Calculated properties

When La8InGa2 (#71) is calculated with DFT-r2SCAN, the interband ε2 (3 eV) is 10 and the interband ε2 (5 eV) is 5.3.
We ran DFT-r2SCAN on RuTeSe (#43) and found that its formation energy is -0.39 eV per atom.
When HfMnFe (#74) is calculated with DFT-r2SCAN, the states at the Fermi level per eV per atom of its element (Hf 5d) is 0.28, the states at the Fermi level per eV per atom of its element (Mn 3d) is 0.66 and the states at the Fermi level per eV per atom of its element (Fe 3d) is 0.51.
When BaCa4Cu2N4 (#130) is calculated with r2SCAN + spin-orbit coupling, the r2SCAN gap with the coupling is 0.44 eV.